Formula & Symmetry & Functional & SR exact-exchange weight from optimal tuning [%] & Second central moment of the Wannier function used in the tuning procedure [Å²] \\
\hline
Li3AgCr2O8 & P-4, No. 81 & an optimally tuned hybrid (PBE-based) & 38.5 & 0.82 \\
InI & Cmcm, No. 63 & an optimally tuned hybrid (PBE-based) & 34.3 & 2.82 \\
anti-CdCl2-type Cs2O & R-3m, No. 166 & an optimally tuned hybrid (PBE-based) & 14.7 & 2.45 \\
YGaGeO5 & Pbam, No. 55 & an optimally tuned hybrid (PBE-based) & 28.2 & 0.91 \\
defect chalcopyrite ZnGa2Se4 & - & an optimally tuned hybrid (PBE-based) & 31.6 & 2.35 \\
ScGaO3 & C2/m, No. 12 & an optimally tuned hybrid (PBE-based) & 28.1 & 0.95 \\
KSbS2 & C2/c, No. 15 & an optimally tuned hybrid (PBE-based) & 27.3 & 2.02 \\
Cs2Rb2MoO5 & C2 & an optimally tuned hybrid (PBE-based) & 20.4 & 3.01 \\
rock-salt AgCl & Fm-3m & an optimally tuned hybrid (PBE-based) & 40.0 & 0.75 \\
Ge2ICl7 & Cm, No. 8 & an optimally tuned hybrid (PBE-based) & 45.8 & 5.47 \\
Hf3O4F4 & Cmmm, No. 65 & an optimally tuned hybrid (PBE-based) & 29.6 & 1.07 \\
La3Cu3P4 & I-43d & an optimally tuned hybrid (PBE-based) & 14.8 & 4.33 \\